{"compound": "Rh₃Cu", "space_group": "I4/mmm, tetragonal", "system": "neutral Cu_Rh center (site 1 of 2), cell size N_atoms = 32", "method": "HSE03", "density of states within about 0.4 eV of the Fermi energy [states/eV per atom]": 0.849}
{"compound": "Au₂InSn₃", "space_group": "P6̄m2, hexagonal", "method": "r2SCAN+D3(BJ)-ATM", "density of states within about 0.4 eV of the Fermi energy [states/eV per atom]": 0.428}
{"compound": "MoNiB₂", "space_group": "P2₁/m, monoclinic", "system": "neutral Hᵢ center, cell size N_atoms = 32", "method": "BEEF-vdW", "density of states within about 0.4 eV of the Fermi energy [states/eV per atom]": 0.289}
{"compound": "HfPt₄S₂Se₈", "space_group": "P3̄m1, trigonal", "system": "neutral V_S center, cell size N_atoms = 45", "method": "rVV10", "density of states within about 0.4 eV of the Fermi energy [states/eV per atom]": 0.262}
{"compound": "Pt3ZnPbSb", "space_group": "Amm2", "method": "DFT-PBEsol", "density of states within about 0.4 eV of the Fermi energy [states/eV per atom]": 0.354, "isotropic shear modulus μ (Hill approximation) [GPa]": 38.97, "polycrystalline Young's modulus (Hill) [GPa]": 106.0, "maximum zone-centre vibrational frequency of the computational cell [cm-1]": 202.6, "energy of mixing ΔE_mix (reference states: Pt₃ZnSb₂ and Pt₃ZnPb₂, both in space group Cmcm) [meV/atom]": 1.942, "Voigt-Reuss-Hill Poisson ratio ν_VRH": 0.360}
{"compound": "ordered In₀.₂₅Ga₀.₇₅Te", "space_group": "P6₃mc, hexagonal", "system": "Hg_Ga center (site 3 of 3), site fraction 1/18", "method": "rVV10", "density of states within about 0.4 eV of the Fermi energy [states/eV per atom]": 0.096}
{"compound": "ScCu₃Ga₂", "space_group": "P6₃/mmc, hexagonal", "system": "neutral Hᵢ center, cell size N_atoms = 36", "method": "DFT-PBEsol", "density of states within about 0.4 eV of the Fermi energy [states/eV per atom]": 0.358}
{"compound": "Ca5Zn3", "space_group": "Fmmm", "method": "DFT-HSE06", "density of states within about 0.4 eV of the Fermi energy [states/eV per atom]": 0.679}
{"compound": "TiMo₃Se₆Te₂", "space_group": "Imm2, orthorhombic", "system": "P_Se center (next to 3 Mo), site fraction 1/12", "method": "r2SCAN+D3(BJ)", "density of states within about 0.4 eV of the Fermi energy [states/eV per atom]": 0.450}
{"compound": "covellite CuS", "space_group": "P6₃/mmc, hexagonal", "system": "P_S center (4-fold site), 5.56% P-doped", "method": "DFT-r2SCAN", "density of states within about 0.4 eV of the Fermi energy [states/eV per atom]": 0.318}
{"compound": "Pt₃GaO₈", "space_group": "R3̄m, rhombohedral", "method": "rVV10", "density of states within about 0.4 eV of the Fermi energy [states/eV per atom]": 0.636}
{"compound": "Cr₂ZnC", "space_group": "P6₃/mmc, hexagonal", "system": "neutral V_C center, cell size N_atoms = 32", "method": "DFT-PBEsol", "density of states within about 0.4 eV of the Fermi energy [states/eV per atom]": 0.740, "DOS spin polarization near E_F [%]": 1.09}
{"compound": "Mo₂Ru₃Ni₃", "space_group": "P6̄m2, hexagonal", "system": "Ag_Ru center, site fraction 1/9", "method": "DFT-r2SCAN", "density of states within about 0.4 eV of the Fermi energy [states/eV per atom]": 0.795}
{"compound": "NbIn", "space_group": "I4/mmm", "method": "DFT-r2SCAN", "remark": "doubtful: the cell's symmetry or starting geometry may have kept it from a lower structure", "density of states within about 0.4 eV of the Fermi energy [states/eV per atom]": 0.596}
{"compound": "TaNb₂CN₂", "space_group": "P3m1, trigonal", "system": "O_C center (site 1 of 2), site fraction 1/8", "method": "SOGGA", "density of states within about 0.4 eV of the Fermi energy [states/eV per atom]": 0.302}
{"compound": "CoNi₃B₄", "space_group": "Cm, monoclinic", "method": "optPBE-vdW", "density of states within about 0.4 eV of the Fermi energy [states/eV per atom]": 0.406, "energy of mixing ΔE_mix (reference states: CoB and NiB, both in space group Cmcm) [meV/atom]": -2.242}
{"compound": "Hf₂MoPt", "space_group": "P4/mmm, tetragonal", "system": "neutral Pt_Hf center, cell size N_atoms = 32", "method": "vdW-DF2", "density of states within about 0.4 eV of the Fermi energy [states/eV per atom]": 0.706}
{"compound": "Ba₂SnBiO₆", "space_group": "Fm3̄m, cubic", "system": "neutral V_Ba center, cell size N_atoms = 40", "method": "DFT-r2SCAN", "remark": "doubtful", "density of states within about 0.4 eV of the Fermi energy [states/eV per atom]": 0.080}
{"compound": "Sc4Ag2InAl", "space_group": "R-3m", "system": "neutral In-on-Ag antisite, 32-atom cell", "method": "r2SCAN+SOC", "density of states within about 0.4 eV of the Fermi energy [states/eV per atom]": 0.716}
{"compound": "A15 Nb₃Au", "system": "Sc_Nb center, site fraction 1/24", "method": "r2SCAN+D3(BJ)-ATM", "density of states within about 0.4 eV of the Fermi energy [states/eV per atom]": 1.071}
{"compound": "HfTe₂", "space_group": "P6₃mc, hexagonal", "system": "neutral Oᵢ center, cell size N_atoms = 24", "method": "HSE06+D3(BJ)", "density of states within about 0.4 eV of the Fermi energy [states/eV per atom]": 0.075}
{"compound": "Nb₅Cr", "space_group": "Cmmm, orthorhombic", "system": "neutral Cr_Nb center (site 3 of 3), cell size N_atoms = 24", "method": "DFT-r2SCAN", "density of states within about 0.4 eV of the Fermi energy [states/eV per atom]": 1.198}
{"compound": "MgZr₄Cu", "space_group": "P4/mmm, tetragonal", "system": "neutral V_Cu center, cell size N_atoms = 24", "method": "r2SCAN+SOC", "density of states within about 0.4 eV of the Fermi energy [states/eV per atom]": 0.774}
{"compound": "Mg2NiSi", "space_group": "P63/mmc", "system": "(10-10) surface, 10.6 Å film", "method": "DFT (LDA)", "density of states within about 0.4 eV of the Fermi energy [states/eV per atom]": 0.375}